Within r2SCAN meta-GGA, InMo3N5 (P-1) is found to have a formation energy of -0.4 eV/atom.

Within r2SCAN+U, MnTi2GeO6 (P1) is found to have a formation energy of -2.5 eV/atom.

CaCl2F8 (P4/mcc) was studied in r2SCAN meta-GGA, where its formation energy equals -1.6 eV/atom.

Within r2SCAN meta-GGA, B46C13 (P1) is found to have a formation energy of -0.1 eV/atom.

Ba2Sc2Se5 (C2/m) was studied in r2SCAN meta-GGA, where its formation energy equals -2.1 eV/atom.

Within r2SCAN meta-GGA, CoPd3Se (P2_1) is found to have a formation energy of 0.0 eV/atom.

Li3CoMnGaMo2O8 (P2) was studied in r2SCAN+U, where its formation energy equals -2.0 eV/atom.

YMnB2 (Pnma) (NM calculation) was studied in r2SCAN meta-GGA, where its formation energy equals -0.4 eV/atom.

Within r2SCAN+rVV10, CuInTe2 (Pmc21) is found to have a formation energy of -0.3 eV/atom. Experiment gives CuInTe2 (I-42d) a formation enthalpy of -107.1 kJ/mol.

Cs4TlAgMn2Cl12 (Cmmm) was studied in HSE06 hybrid DFT, where its formation energy equals -1.6 eV/atom.

Within r2SCAN meta-GGA, Ti10W3N15 (P6_3/mcm) (NM calculation) is found to have a formation energy of -1.6 eV/atom.

Mn3Co4Pd (Amm2) was studied in r2SCAN meta-GGA, where its formation energy equals -0.1 eV/atom.

ZnGeN2 (P3m1) was studied in r2SCAN meta-GGA, where its formation energy equals -0.1 eV/atom.

Within HSE06 hybrid DFT, Ca3IrO6 (P21/c) is found to have a formation energy of -2.1 eV/atom.

Within r2SCAN+rVV10, Y2MnBBi (P-1) is found to have a formation energy of -0.5 eV/atom.

AlNbO3 (R-3) was studied in r2SCAN meta-GGA, where its formation energy equals -2.9 eV/atom.